Calculated properties

Compound	Symmetry	Case	Functional	Remark	Result
α-cristobalite SiO2(101) surface with 4.9 single silanol groups per nm²	-	C atom (in a molecule with no bond to the surface; bonded to 2 O and C) of intact adsorbed tBuCOOH, 0.61 nm⁻² coverage	PBEsol ΔSCF on r2SCAN+rVV10 geometries	its lab check passed, but had no case like this	C 1s core ionization energy (relative to the vacuum level of the surface with no adsorbate, calibrated using one experimental peak) 294.57 eV
Al5W	P6322	r2SCAN structure	r2SCAN + Boltzmann transport with a constant mean free path	this method missed its lab check	ordinary Hall coefficient for B ∥ a and ω_cτ ≪ 1 at 295 K (R_H < 0 for electrons) -5.45 ×10⁻¹⁰ m³/C; low-field ordinary R_H (295 K, H ∥ c) -0.083 ×10⁻¹⁰ m³/C; direction-averaged ordinary low-field Hall coefficient R_H at 295 K (negative for electrons) -3.66 ×10⁻¹⁰ m³/C
slab model of the monoclinic ZrO2 (111) surface (P21/c, free-standing, 5 cation layers)	-	double-sided H2O adsorption, 1 per side per 49 Å² cell	r2SCAN+rVV10	not checked against measurements	⟨d_M–OH⟩ for 1-coordinate surface OH 2.06 Å; average Bader charge of surface OH bonded to 1 cation -0.66 e; average metal–OH bond length of surface μ_2-OH 2.13 Å; average q_Bader of surface OH bound to 2 cations -0.68 e
gaseous W(CO)5	-	name: pentacarbonyltungsten	ωB97X-D3(BJ)	-	stockholder (Hirshfeld) charge on W 0.15 e; minimum Hirshfeld charge on a single CO ligand -0.10 e; most positive Hirshfeld charge on a single CO ligand -0.01 e
MgO	-	P-for-O substitution, charge 0, spin 1/2, about D3d symmetry, nucleus: Mg with 5 O at 1.95 to 2.18 Å and 1 P at 2.31 Å, 2.31 Å from the atom with the most spin, mean of 6 alike	DD-PBE0 on HSE06 geometries	the isotropic part lacks core polarization	²⁵Mg Fermi contact term a_iso -4.34 MHz; b(²⁵Mg) = (A∥ − a)/2 -0.98 MHz
the reaction CCHCCHC* → CCHC* + CHC* on Si-terminated TiSi(210) (axes b < c < a)	-	-	r2SCAN+rVV10//rev-vdW-DF2	the same calculation in rev-vdW-DF2 missed its lab check; the barrier may be too low, as DFT didn't follow the whole path	activation energy from the adsorbed reactant 1.31 eV
GaP	-	O-for-P substitution, minimum-energy configuration at every charge state	HSE06	not checked against measurements	hydrostatic strain-induced shift in formation energy for charge state q = +1 at ΔV/V = -1.5%, with E_F at the valence band maximum -85 meV; hydrostatic strain-induced shift in formation energy for charge state q = +1 at ΔV/V = +1.5%, with E_F at the valence band maximum 78 meV; ΔE_f at -2% biaxial strain in the (001) plane, lowest-energy defect orientation, q = +1, E_F = E_VBM -70 meV; ΔE_f at +2% biaxial strain in the (001) plane, lowest-energy defect orientation, q = +1, E_F = E_VBM 236 meV; change in defect formation energy at -1% strain under uniaxial stress along [110] for charge state +1, most favorable orientation, Fermi level at the VBM -5 meV; change in defect formation energy at +1% strain under uniaxial stress along [110] for charge state +1, most favorable orientation, Fermi level at the VBM 25 meV
gas-phase ion-pair formation e⁻ + YMe → Y⁺ + CH3⁻ + e⁻	-	-	PBE0-D3(BJ)//ωB97X-D3(BJ)	not checked against measurements; a ground state's spin is unsure	thermochemical reaction threshold ΔE(0 K) 9.08 eV
CoSi2(111) slab with one Sb atom substituted at the Co site 3.8 Å below its Si-terminated surface	-	-	r2SCAN+rVV10 on rescaled rev-vdW-DF2 geometries	the same calculation in rev-vdW-DF2 missed its lab check on pure metals; the thin clean slab is slightly more stable with its upper planes slid; metastable, as a structure with a displaced host atom lies lower	Sb_Co defect formation energy with chemical potentials from gas-phase SbH3 minus 3/2 H2 for Sb and the ferromagnetic elemental solid for Co 2.37 eV
pair of neutral Cr and Au atoms in vacuum	-	lowest potential curve found, separated-atom asymptote set to zero	scalar-relativistic ωB97M-V	not checked against measurements	interatomic potential energy U(r) at r = 0.3 Å 10470.7 eV; interatomic potential energy U(r) at r = 0.35 Å 6968.7 eV; interatomic potential energy U(r) at r = 0.4 Å 4742.0 eV; interatomic potential energy U(r) at r = 0.45 Å 3329.6 eV; interatomic potential energy U(r) at r = 0.5 Å 2406.3 eV; interatomic potential energy U(r) at r = 0.6 Å 1320.9 eV
adsorbed SiCl3I on the Si termination of C49-TiSi2(021) (indexed with a < c < b)	-	-	RPBE//rev-vdW-DF2	the same calculation in rev-vdW-DF2 missed its lab check	adsorption energy (negative values indicate binding) 0.23 eV; formation energy ΔE_f with respect to gaseous HCl, SiH4, HI and H2 -2.38 eV
Ruddlesden-Popper Sr5Ti4O13	-	(001) film at +3% biaxial strain, space group Cmc21, the ideal Ruddlesden-Popper cell's axes a ≤ b, single domain at 0 K and fixed strain	r2SCAN+rVV10 with PBEsol's Born charges and ε∞	this method missed its lab check; the cell is polar, so this may be a frozen ferroelectric's response	lowest principal value of the static dielectric constant κ 29.9; intermediate principal static relative permittivity 37.3; largest principal static dielectric constant 65.2
bare W(110)	-	C atom (in C8H10O2Ru; bonded to 3 C and Ru; one of 2 alike) of reacted tricarbonyl(2,3-dimethylbutadiene)ruthenium (split into C8H10O2Ru (on W) and CO (on W)), coverage 0.88 per nm²	r2SCAN ΔSCF on r2SCAN+rVV10 geometries	its lab check passed, but had no case like this; other products may be lower; a charge-transfer final state, so the main line may lie higher	binding energy of the C 1s photoemission line (zero at the Fermi level, calibrated using one measured line) 284.77 eV
CH3C(CH)C(CH2)CH3* + O* → CH3C(C)C(CH2)CH3* + OH* step on the (0001) surface of Ru	-	-	harmonic transition-state theory on rev-vdW-DF2	this method missed its lab check on barriers	lg(k_f/s⁻¹) at 200 °C, site-normalised, unit coverages -1.0; lg(k_f/s⁻¹) at 300 °C, site-normalised, unit coverages 1.5; lg(k_f/s⁻¹) at 400 °C, site-normalised, unit coverages 3.3; common logarithm of the rate constant of the back reaction in s⁻¹ per site, at 300 °C and unit coverages 4.7
amorphous Ga-Zn mixed oxide with a molar Ga-to-Zn ratio of 5:1	-	O atom (neighbours Ga at 1.81 Å (which has 5 O), Ga at 1.81 Å (4 O), Ga at 2.28 Å (4 O); 4.45 Å from the defect) at an O vacancy holding one H (charge 0; as H on metal; the missing O was bonded to 3 Ga; nearest metals Ga at 1.8 Å, Ga at 1.9 Å, Ga at 2.3 Å, Ga at 2.9 Å and Ga at 3.3 Å)	LAK on r2SCAN geometries	a learned potential made the glass; this form is never the stable one in HSE06	s-channel spin population in the atom's projector augmented-wave sphere 0.004 electrons; atomic p spin population (PAW sphere) 0.040 electrons
amorphous Al2O3 surface with an OH density of 7.2 nm⁻²	-	reaction W(CO)6 → W(CO)5* + CO at a full inhibitor layer of aniline (bound by aniline + OH* → C6H6N* + H2O; 4.5 per nm²), less one molecule per cell,, cell footprint 1.11 nm²	rev-vdW-DF2//r2SCAN+rVV10	not checked against measurements; from a constrained structure, not a true saddle; one patch of a glass that a learned potential made; the slab has a lower form	saddle-point energy relative to the isolated reactants 2.48 eV; activation energy from the adsorbed state 2.90 eV; shift of the transition-state energy by the inhibitor, inhibited less uninhibited surface, each at its best site 1.79 eV
CoI2 on Co/Si-terminated CoSi(100)	-	-	RPBE//rev-vdW-DF2	the same calculation in rev-vdW-DF2 missed its lab check	adsorption energy (negative values indicate binding) -2.97 eV; E_f [reference phases: Co(s), HI(g), H2(g)] -2.48 eV
amorphous In-Zn oxide (In:Zn = 1:2)	-	Zn atom (bonded to 4 O; 3.57 Å from the defect) at an O vacancy holding two H (charge +2; as one H on metal and a hydroxyl; the missing O was bonded to 2 In and 2 Zn; nearest metals Zn at 2.0 Å, In at 2.1 Å, In at 2.6 Å, Zn at 3.0 Å and Zn at 3.0 Å)	r2SCAN	such values missed their lab check; a learned potential made the glass	electric quadrupole interaction constant C_Q(⁶⁷Zn) 22.5 MHz; asymmetry η_Q of the quadrupole coupling tensor 0.78
e + BHCl2 → Cl + BHCl+ + 2e (dissociative ionization, gas phase)	-	-	CCSD(T)//ωB97X-D3(BJ)	not checked against measurements	thermochemical reaction threshold ΔE(0 K) 12.72 eV
B20 CoSi(001) / 4 atomic planes of hcp Ru(0001) / B20 CoSi(001) junction	-	bottom-up layer order, 5:15:5 surface meshes in the common cell, largest strain 1.7%, in-plane misorientation of close-packed rows 3° between layers 1 and 2 and 3° between layers 2 and 3	r2SCAN	an idealized interface	interlayer spacing (between the lower CoSi and the Ru) 2.34 Å; minimum Si-Ru distance between the bottom CoSi layer and the Ru layer 2.29 Å; minimum Co-Ru distance between the bottom CoSi layer and the Ru layer 2.32 Å
gas-phase reaction Se(NHtBu)2 → Se(NH2)(NHtBu) + Me2C=CH2	-	-	CCSD(T)//PBE0-D3(BJ)	not checked against measurements	ΔH‡_298K for a single step 274.3 kJ/mol
Pca2_1 HfO2:(La,Gd) with 3.12% La and 3.12% Gd on the cation sublattice and 1.56% charge-compensating V_O on the O sublattice	-	σ = 0, Hf30LaGdO63 SQS (one configuration), monodomain, direction 1 = longest axis, direction 3 = +P defined from the fluorite structure	r2SCAN+rVV10	not checked against measurements	stiffness matrix element C44 93 GPa; stiffness matrix element C55 90 GPa; stiffness matrix element C66 125 GPa
B-doped layered hexagonal GaN (16.7% of cation sites, layers held flat)	-	+2% biaxial strain relative to the wurtzite phase's (0001) plane, one Ga40B8N48 SQS cell	LDA	not checked against measurements	cell length a 3.110 Å; c-axis lattice constant 5.065 Å
cluster of 2 Mo atoms on adsorbate-free Si(100) in the p(2×2) buckled-dimer reconstruction	-	prior to any reaction with the substrate	PBEsol	the same calculation in r2SCAN+rVV10 missed its lab check; may include a change of the surface itself; an atom lies within the surface; rests on an intact structure that is metastable against reacting with the surface	energy of the heaped or upright form less the flat-lying form 1.08 eV
GaN	F-43m, No. 216	Ga-site Sb at the (111) ISF, net charge 0 e	r2SCAN	not checked against measurements	segregation energy at the site closest to the fault plane (negative = bound) 0.058 eV; minimum segregation energy among sites near the fault, negative if attractive -0.011 eV; change in fault energy per 1% of sites, estimated for a dilute random solid solution 2.2 mJ/m²
gas-phase dissociation Ta(CH2Ph)Cl4 → Ta(CH2Ph)Cl3 + Cl	-	-	ωB97M-V//ωB97X-D3(BJ)	not checked against measurements	dissociation energy at 0 K 3.70 eV
3C-SiC (F-43m) at a substitutional N doping level of 7.6×10²⁰/cm³ (1.56% of C sites)	-	neutral dopants arranged periodically, fixed undoped r2SCAN cell, without spin-orbit interaction	TASK on r2SCAN geometries	not checked against measurements	ratio of free-electron concentration to dopant concentration 1
V_O in a-In-Ga-Zn-O (In:Ga:Zn = 1:2:1)	-	simulation cell of 171 atoms, sample ID 6	HSE06 + transition-state theory with r2SCAN prefactors	a learned potential made the glass; not checked against measurements	common logarithm of the defect's effective diffusion coefficient in cm² s⁻¹, 100 °C, E_F = E_C, trapping at charge 0 included -19.2; common logarithm of the defect's effective diffusion coefficient in cm² s⁻¹, 200 °C, E_F = E_C, trapping at charge 0 included -15.4; common logarithm of the defect's effective diffusion coefficient in cm² s⁻¹, 300 °C, E_F = E_C, trapping at charge 0 included -13.0; common logarithm of the defect's effective diffusion coefficient in cm² s⁻¹, 400 °C, E_F = E_C, trapping at charge 0 included -11.3
beta-Si3N4	P63/m	interstitial B, charge +1, no free-carrier scattering, averaged over directions	PBEsol (partly with r2SCAN force constants) + T-matrix and Boltzmann transport	the same calculation in r2SCAN missed its lab check on dopants that give free carriers; the defect's scattering is probably a little low; this method makes the pure crystal's conductivity far too high; a defect's relative effect may be much too large	critical defect concentration for a 10% drop in κ_L at room temperature 7.6e+18 cm^-3; critical defect concentration for a 50% drop in κ_L at room temperature 1.1e+20 cm^-3
amorphous In-Ga mixed oxide with a molar In-to-Ga ratio of 1:1	-	In atom (neighbours O at 2.04, 2.05 and 2.11 Å; nearest metal Ga at 3.02 Å; 1.97 Å from the defect) at an O vacancy holding one H (charge 0; as H on metal; the missing O was bonded to 3 Ga; nearest metals Ga at 1.8 Å, In at 2.0 Å, Ga at 2.7 Å, Ga at 3.3 Å and Ga at 3.4 Å)	HSE06 on r2SCAN geometries	not checked against measurements; a learned potential made the glass; this method's Ga and In couplings were 30 to 70% too small in two measured radicals; the isotropic part lacks core polarization; this form is never the stable one in HSE06	¹¹⁵In hyperfine tensor average (A_xx + A_yy + A_zz)/3 843 MHz; principal ¹¹⁵In hyperfine coupling constant of least magnitude 763 MHz; ¹¹⁵In hyperfine interaction along the principal axis of second-strongest coupling 773 MHz; A_max(¹¹⁵In) (hyperfine principal value of largest magnitude) 994 MHz
gas-phase reaction AlCl2(Me-amd) → AlCl(Me-amd) + Cl	-	Me-amd: N,N'-dimethylacetamidinato	CCSD(T)//PBE0-D3(BJ)	not checked against measurements; a structure keeps a stray imaginary mode	DH_298 (bond dissociation enthalpy) 515.2 kJ/mol
amorphous Ga-Zn mixed oxide with a molar Ga-to-Zn ratio of 1:1	-	Zn atom (neighbours O at 1.84, 1.89 and 2.13 Å; nearest metal Ga at 2.72 Å; 2.14 Å from the defect) at an O vacancy holding one H (charge 0; as H on metal; the missing O was bonded to 2 Ga and 2 Zn; nearest metals Ga at 1.6 Å, Ga at 1.7 Å, Zn at 2.1 Å, Zn at 2.4 Å and Zn at 2.9 Å)	r2SCAN	not checked against measurements; a learned potential made the glass; the isotropic part lacks core polarization; this form is never the stable one in HSE06	a_iso(⁶⁷Zn) 103 MHz; zinc-67 principal hyperfine parameter A of smallest magnitude 93.0 MHz; principal ⁶⁷Zn HFCC (middle in magnitude) 96.0 MHz; principal ⁶⁷Zn hyperfine coupling constant of largest magnitude 119 MHz